We ran DFT (PBEsol) on the (10-11) surface of Ba2Sr7 (P-3m1) (10.5 Å film) and found that its E$_{surf}$ is 0.42 J/m2.